Simulation summary

Within rev-vdW-DF2, atomic H adsorbed on Al/Ni-terminated NiAl(110) precovered with 2.4 acac per nm² (1.64 nm² cell, acac: acetylacetonate) (remark: the layer rearranges into a lower form than its reference) is found to have an adsorbate net charge from Bader charge analysis of -0.43 e, an adsorption-induced work function shift Δφ of -0.02 eV and a highest unscaled harmonic adsorbate frequency ω_max of 1100 cm-1.
iPrOH adsorbed on aminated monoclinic HfO2(001), with 3.8 bridging NH2 and 3.8 bridging OH per nm² (molecular adsorbate, areal density 0.95 nm⁻²) was studied in r2SCAN+rVV10 (remark: the surface is metastable, as it has a lower form), where its Q_Bader(adsorbate), net equals 0.01 e and its change in vacuum level on adsorption equals -0.60 eV.
Within rev-vdW-DF2, CH3O on EtCp-precovered Ru(10-15) (1.8 EtCp/nm²) (simulation cell of 1.69 nm² in the surface plane) is found to have an adsorbate net charge from Bader charge analysis of -0.51 e, an adsorption-induced work function shift Δφ of -0.14 eV and a highest unscaled harmonic adsorbate frequency ω_max of 2970 cm-1.
Within r2SCAN+rVV10, O2 adsorbate on NH2-modified α-cristobalite SiO2(101) (NH2: 4.9 nm⁻²) (molecular adsorbate, areal density 0.61 nm⁻²) (remark: the surface is metastable, as it has a lower form) is found to have a Q_Bader(adsorbate), net of -0.02 e, a change in vacuum level on adsorption of 0.03 eV and an absolute Hirshfeld spin moment of the adsorbate of 1.97 μ_B.
Within rev-vdW-DF2, SiH2Cl/C54-TiSi2(111) (Si termination, CH3 precoverage 10.3 nm⁻²) (simulation cell of 1.36 nm² in the surface plane) (remark: the surface itself rearranges; the layer has a lower arrangement that the search missed; may include a further rebuilding of the surface) is found to have an adsorbate net charge from Bader charge analysis of -0.45 e, an adsorption-induced work function shift Δφ of 0.33 eV and a highest unscaled harmonic adsorbate frequency ω_max of 2187 cm-1.
Ir(CH2CCH2) adsorbed on Ir(111) precovered with 5.8 N per nm² (1.03 nm² cell) was studied in rev-vdW-DF2, where its adsorbate net charge from Bader charge analysis equals 0.73 e, its adsorption-induced work function shift Δφ equals -1.06 eV and its highest unscaled harmonic adsorbate frequency ω_max equals 3115 cm-1.
Mo((CH3)3CNH)((CH3)3CN)N adsorbed on Mo/N-terminated β-Mo2N(001) was studied in rev-vdW-DF2, where its adsorbate net charge from Bader charge analysis equals -1.07 e, its work-function difference between the surface with and without the adsorbate, one adsorbate per 1.62 nm² equals -0.61 eV and its highest unscaled harmonic adsorbate frequency ω_max equals 3301 cm-1.
CH3/PtSi(011) (b < a < c setting, Si-terminated) with 6.3 Cl/nm² preadsorbed (simulation cell of 1.58 nm² in the surface plane) was studied in rev-vdW-DF2 (remark: the surface itself rearranges), where its adsorbate net charge from Bader charge analysis equals -0.58 e, its adsorption-induced work function shift Δφ equals -0.18 eV and its highest unscaled harmonic adsorbate frequency ω_max equals 3039 cm-1.
Within rev-vdW-DF2, MoO2Br2 on B/Mo(110) at an B precoverage of 23.2 atoms/nm² (simulation cell of 1.12 nm² in the surface plane) (remark: a ligand has nearly left the adsorbed molecule) is found to have an adsorbate net charge from Bader charge analysis of -1.10 e and an adsorption-induced work function shift Δφ of 0.37 eV.
Within rev-vdW-DF2, SiCl4 adsorbed on Ni/Si-terminated NiSi(111) precovered with 6.9 CO per nm² (1.16 nm² cell) (remark: the surface itself rearranges) is found to have an adsorbate net charge from Bader charge analysis of 0.02 e, an adsorption-induced work function shift Δφ of -0.23 eV and a highest unscaled harmonic adsorbate frequency ω_max of 602 cm-1.
NO on fluorinated β-Ga2O3(010) (2.9 terminal F and 8.7 bridging F per nm²) (molecular adsorbate, areal density 0.73 nm⁻²) was studied in r2SCAN+rVV10 (remark: the surface is metastable, as it has a lower form), where its Q_Bader(adsorbate), net equals 0.10 e, its change in vacuum level on adsorption equals -0.38 eV and its absolute Hirshfeld spin moment of the adsorbate equals 0.86 μ_B.
Cl adsorbed at the Ni termination of δ-Ni2Si(100) (b < a < c axis convention) in the presence of 13.4 pre-adsorbed Si per nm² (simulation cell of 1.05 nm² in the surface plane) was studied in rev-vdW-DF2 (remark: the surface itself rearranges), where its adsorbate net charge from Bader charge analysis equals -0.75 e, its adsorption-induced work function shift Δφ equals 0.00 eV and its highest unscaled harmonic adsorbate frequency ω_max equals 325 cm-1.
Within r2SCAN+rVV10, CHF3 on Si(111) whose top Si atoms each carry one Cl (molecular adsorbate, areal density 0.87 nm⁻²) is found to have a Q_Bader(adsorbate), net of -0.01 e and a change in vacuum level on adsorption of 0.42 eV.
CH adsorbed on Si-terminated tetragonal WSi2(112) precovered with 4.8 F per nm² (1.24 nm² cell) was studied in rev-vdW-DF2, where its adsorbate net charge from Bader charge analysis equals -1.69 e, its adsorption-induced work function shift Δφ equals -0.09 eV and its highest unscaled harmonic adsorbate frequency ω_max equals 3018 cm-1.
atomic H adsorbed on Al/Co-terminated CoAl(110) precovered with 3.3 I per nm² (0.91 nm² cell) was studied in rev-vdW-DF2, where its adsorbate net charge from Bader charge analysis equals -0.41 e, its adsorption-induced work function shift Δφ equals 0.00 eV and its highest unscaled harmonic adsorbate frequency ω_max equals 1170 cm-1.
AlMe2(OiPr) adsorbed on bare Al(111) (molecular adsorbate, areal density 0.91 nm⁻²) was studied in r2SCAN+rVV10 (remark: some Bader basins are ill defined), where its Q_Bader(adsorbate), net equals -0.36 e.
C2 adsorbed on CHC-precovered Rh(111) with 3.0 CHC per nm² (simulation cell of 1.01 nm² in the surface plane) was studied in rev-vdW-DF2, where its adsorbate net charge from Bader charge analysis equals -0.68 e, its adsorption-induced work function shift Δφ equals 0.11 eV and its highest unscaled harmonic adsorbate frequency ω_max equals 1240 cm-1.
Within rev-vdW-DF2, SiH2I(ads) on NiSi2(111) (Si-term., 5.2 CH2CHCH2/nm² preadsorbed) (simulation cell of 1.15 nm² in the surface plane) (remark: the surface itself rearranges; the layer has a lower arrangement that the search missed; the search may have missed a lower arrangement of the layer) is found to have an adsorbate net charge from Bader charge analysis of -0.13 e, an adsorption-induced work function shift Δφ of 0.37 eV and a highest unscaled harmonic adsorbate frequency ω_max of 2247 cm-1.
SiHI2 on Si-terminated CoSi2(111) with 0.7 iPr-DAD nm⁻² preadsorbed (1.49 nm² cell, iPr-dad: 1,4-diisopropyl-1,4-diazabutadiene) was studied in rev-vdW-DF2, where its adsorbate net charge from Bader charge analysis equals -0.20 e, its adsorption-induced work function shift Δφ equals 0.48 eV and its highest unscaled harmonic adsorbate frequency ω_max equals 2082 cm-1.
Within rev-vdW-DF2, SiHI2 adsorbed on Si-terminated tetragonal MoSi2(112) precovered with 6.5 Br per nm² (1.24 nm² cell) (remark: the surface itself rearranges; the layer rearranges into a higher form than its reference, and a lower one may exist; the layer has a lower arrangement that the search missed) is found to have an adsorbate net charge from Bader charge analysis of -0.04 e, an adsorption-induced work function shift Δφ of -0.19 eV and a highest unscaled harmonic adsorbate frequency ω_max of 2134 cm-1.
dmap adsorbed on Al/Cu-terminated η2-CuAl(001) (axes b < c < a) (dmap: 1-dimethylamino-2-propoxide) was studied in rev-vdW-DF2, where its adsorbate net charge from Bader charge analysis equals -1.01 e, its work-function difference between the surface with and without the adsorbate, one adsorbate per 1.23 nm² equals -1.14 eV and its highest unscaled harmonic adsorbate frequency ω_max equals 3025 cm-1.
Ru(CO)3 on Al/Ru-terminated RuAl(110) was studied in rev-vdW-DF2, where its adsorbate net charge from Bader charge analysis equals -2.13 e, its work-function difference between the surface with and without the adsorbate, one adsorbate per 1.01 nm² equals 0.64 eV and its highest unscaled harmonic adsorbate frequency ω_max equals 1543 cm-1.